DFT results

| Formula | Case | Method | Remark | Result |
|---|---|---|---|---|
| H/Ge(001)-(2×1) with ε∥ = −1.5% | reaction H* + H* → H2(g) (recombinative desorption) at neighbouring atoms of two dimers in one row (Ge-H and Ge-H), in-plane supercell area 2.48 nm² | r2SCAN+rVV10 | this method missed its lab check on barriers | reaction barrier 1.65 eV; reverse barrier from the adsorbed products 0.03 eV; overall energy barrier including desorption (largest rise from any state to a later one) 1.65 eV |
| anatase TiO2 (I41/amd) with Si/(Si+Ti) = 6.25% (1.8×10²¹ cm⁻³) | periodic neutral impurities, r2SCAN lattice of the undoped host, spin-orbit coupling neglected | HSE06 on r2SCAN geometries | not checked against measurements | number of itinerant carriers in the host bands per dopant 0.00; computed energy gap of the pure host crystal 3.605 eV |
| isolated Pd(ads) at step B (triangular microfacet) of Ti(0001) | - | transition-state theory on PBEsol | the same calculation in r2SCAN+rVV10 missed its lab check on barriers | terrace diffusion hop rate per path at 25 °C 2.6e+09 s⁻¹; terrace diffusion hop rate per path at 100 °C 1e+10 s⁻¹; terrace diffusion hop rate per path at 250 °C 4.7e+10 s⁻¹ |
| CdTe (F-43m) with Cl on 3.12% of the Te sites (4.5×10²⁰ cm⁻³) | periodic array of neutral dopants, at the undoped r2SCAN+rVV10 lattice, no spin-orbit coupling | LAK on r2SCAN geometries | not checked against measurements; the Fermi level is uncertain; the sampled k-points may miss some valleys | penetration of the Fermi level into the conduction band 0.902 eV |